gaseous AlCl(OSiH3) (name: chloro(siloxo)aluminium) was studied in ωB97M-V//ωB97X-D3(BJ), where its Al 3s AO contribution to the ionized MO (vertical ionization) equals 50 %, its Al 3p AO contribution to the ionized MO (vertical ionization) equals 21 %, its Cl 3p AO contribution to the ionized MO (vertical ionization) equals 14 %, its O 2p AO contribution to the ionized MO (vertical ionization) equals 5 %, its fraction of the vertically ionized orbital outside the occupied free-atom shells equals 7 % and its RMS radius of the vertically ionized orbital equals 1.8 Å.
Within ωB97M-V//ωB97X-D3(BJ), gaseous Al(dmae) (name: (2-dimethylaminoethoxo)aluminium) is found to have an Al 3s AO contribution to the ionized MO (vertical ionization) of 56 %, an Al 3p AO contribution to the ionized MO (vertical ionization) of 21 %, a N 2p AO contribution to the ionized MO (vertical ionization) of 7 %, an O 2p AO contribution to the ionized MO (vertical ionization) of 4 %, a C 2p AO contribution to the ionized MO (vertical ionization) of 4 % and an RMS radius of the vertically ionized orbital of 1.8 Å.
Within ωB97M-V//ωB97X-D3(BJ), gaseous AlCl2(NH3) (name: amminedichloroaluminium) is found to have an Al 3s AO contribution to the ionized MO (vertical ionization) of 40 %, an Al 3p AO contribution to the ionized MO (vertical ionization) of 27 %, a Cl 3p AO contribution to the ionized MO (vertical ionization) of 19 %, a fraction of the vertically ionized orbital outside the occupied free-atom shells of 8 % and an RMS radius of the vertically ionized orbital of 1.9 Å.
gaseous AlBr2 (name: aluminium dibromide) was studied in ωB97M-V//ωB97X-D3(BJ), where its Al 3s AO contribution to the ionized MO (vertical ionization) equals 43 %, its Br 4p AO contribution to the ionized MO (vertical ionization) equals 32 %, its Al 3p AO contribution to the ionized MO (vertical ionization) equals 19 %, its fraction of the vertically ionized orbital outside the occupied free-atom shells equals 6 % and its RMS radius of the vertically ionized orbital equals 2.0 Å.
Within ωB97M-V//ωB97X-D3(BJ), gaseous Al(vinyl) (name: vinylaluminium) is found to have an Al 3s AO contribution to the ionized MO (vertical ionization) of 41 %, an Al 3p AO contribution to the ionized MO (vertical ionization) of 25 %, a C 2p AO contribution to the ionized MO (vertical ionization) of 21 %, a C 2s AO contribution to the ionized MO (vertical ionization) of 5 %, a H 1s AO contribution to the ionized MO (vertical ionization) of 4 % and an RMS radius of the vertically ionized orbital of 1.8 Å.
Within ωB97M-V//ωB97X-D3(BJ), gaseous AlClBr (name: bromochloroaluminium) is found to have an Al 3s AO contribution to the ionized MO (vertical ionization) of 45 %, an Al 3p AO contribution to the ionized MO (vertical ionization) of 19 %, a Br 4p AO contribution to the ionized MO (vertical ionization) of 17 %, a Cl 3p AO contribution to the ionized MO (vertical ionization) of 12 %, a fraction of the vertically ionized orbital outside the occupied free-atom shells of 6 % and an RMS radius of the vertically ionized orbital of 1.9 Å.
gaseous Al(MeCp) (name: (methylcyclopentadienyl)aluminium) was studied in ωB97M-V//ωB97X-D3(BJ), where its Al 3s AO contribution to the ionized MO (vertical ionization) equals 74 %, its Al 3p AO contribution to the ionized MO (vertical ionization) equals 16 %, its C 2p AO contribution to the ionized MO (vertical ionization) equals 8 % and its RMS radius of the vertically ionized orbital equals 1.8 Å.
gaseous Al(OMe) (name: methoxoaluminium) was studied in ωB97M-V//ωB97X-D3(BJ), where its Al 3s AO contribution to the ionized MO (vertical ionization) equals 76 %, its Al 3p AO contribution to the ionized MO (vertical ionization) equals 13 % and its RMS radius of the vertically ionized orbital equals 1.6 Å.
Within ωB97M-V//ωB97X-D3(BJ), gaseous Al(OEt)2 (name: diethoxoaluminium) is found to have an Al 3s AO contribution to the ionized MO (vertical ionization) of 48 %, an Al 3p AO contribution to the ionized MO (vertical ionization) of 26 %, an O 2p AO contribution to the ionized MO (vertical ionization) of 14 %, a fraction of the vertically ionized orbital outside the occupied free-atom shells of 6 % and an RMS radius of the vertically ionized orbital of 1.7 Å.